Computed values

the reactant complex of the gas-phase protolysis Co(Me-amd)2 + HCOOH → Co(Me-amd)(HCOO) + HMe-amd (quartet; HMe-amd: N,N'-dimethylacetamidine, Me-amd: N,N'-dimethylacetamidinate) was studied in ωB97X-D3(BJ), where its d(Co–N) for the bond broken by the reaction equals 2.03 Å, its Mayer bond order of the Co–N bond broken in the reaction equals 0.99, its d(H–O) for the bond broken by the reaction equals 1.01 Å, its Mayer bond order of the H–O bond broken in the reaction equals 0.88, its Co-O bond distance (bond that forms during the reaction) equals 3.40 Å and its cobalt-oxygen bond order from Mayer analysis for the bond that the reaction forms equals 0.00.